Calculated properties

At the transition-state theory on optB88-vdW//r2SCAN+rVV10 level, the reaction O-[C3H9Si]* + MoO2Cl2 → O-MoOCl2(O[C3H9Si])* at a full inhibitor layer of (dimethylamino)trimethylsilane (bound by SiMe3(NMe2) + H* → SiC3H9* + C2H7N; 0.7 per nm²) on methylated a-SiO2 representing SiOCH, with surface densities of 2.8 nm⁻² for Si-CH3 and 1.4 nm⁻² for OH (supercell area 1.45 nm², p_gas = 10 Pa) (remark: not checked against measurements; one patch of a glass that a learned potential made; the slab may have a lower form; with estimated vibrations) shows a base-10 logarithm of the unimolecular rate constant from the adsorbed state in s⁻¹ at 400 °C of -0.4.
At the transition-state theory on rev-vdW-DF2//r2SCAN+rVV10 level, the reaction N-[C4H8O]* + Hf(MeCp)2Me(OMe) → N-Hf(MeCp)2(OMe)* + [C4H8O]Me* (Hf(MeCp)2Me(OMe) = methoxo(methyl)bis(methylcyclopentadienyl)hafnium) at a full inhibitor layer of butanal (bound by butanal → C4H8O*; 0.9 per nm²) on amorphous Si3N4, surface groups: 4.3 NH2/nm² + 4.3 NH/nm² (supercell area 1.16 nm², p_gas = 10 Pa) (remark: not checked against measurements; a structure isn't fully relaxed; from a constrained structure, not a true saddle; its edge-sharing tetrahedra may be unusually reactive; one patch of a glass that a learned potential made; the slab has a lower form; with estimated vibrations) shows a base-10 logarithm of the unimolecular rate constant from the adsorbed state in s⁻¹ at 250 °C of -31.0.